DFT results

When NbZn₆Sn (P4/mmm) is calculated with MACE-MPA-0 (machine-learned potential), the E_form is 0.04 eV atom⁻¹.
When Lu2NiZn (Amm2) is calculated with hybrid DFT (HSE06), the E_form is -0.36 eV atom⁻¹.
We ran WC on CuPt (Pmma) (remark: doubtful: it includes the strain energy of another functional's geometry) and found that its E_form is -0.08 eV atom⁻¹.
When In₃Al₂NAs₄ (R3m) is calculated with DFT-PBEsol, the E_form is -0.14 eV atom⁻¹.
We ran WC on BaSrCaWO₆ (I4̄) (remark: doubtful: it includes the strain energy of another functional's geometry) and found that its E_form is -2.87 eV atom⁻¹.
We ran DFT-PBEsol on AgBiSF2 (Cmcm) and found that its E_form is -1.32 eV atom⁻¹.
When CaSr5As4 (P-3m1) is calculated with LAK (remark: doubtful: it includes the strain energy of another functional's geometry), the E_form is -1.19 eV atom⁻¹.
When Nb₅Sn (Cmmm) is calculated with DFT (LDA) (remark: doubtful: it includes the strain energy of another functional's geometry), the E_form is -0.09 eV atom⁻¹.
When Ba2YTaO6 (C2/m) is calculated with MACE-MPA-0 (machine-learned potential), the E_form is -3.32 eV atom⁻¹.
When VRuBi (F4̄3m) is calculated with DFT (r2SCAN), the E_form is 0.09 eV atom⁻¹.
When AuAgCu₂ (I4/mmm) is calculated with r²SCAN+D3(BJ), the E_form is 0.01 eV atom⁻¹.
In experiments on Ni2Al3 (P-3m1), the formation enthalpy is -67.5 kcal/mol (298 K). We ran DFT (r2SCAN) on delta-Ni₂Al₃ and found that its E_form is -0.64 eV atom⁻¹.